DFT results

Q: What does r2SCAN give for BaSrPt2O6 (Amm2)?
A: The E_form is -1.66 eV atom⁻¹.